Compound, Space group, Case, Method, V/N [Å3/atom]
KV3Te3, P21/m, no spin, r²SCAN+rVV10, 25.1
trigonal ZnIn2P2Te, "P-3m1, No. 164", -, r²SCAN+rVV10, 26.4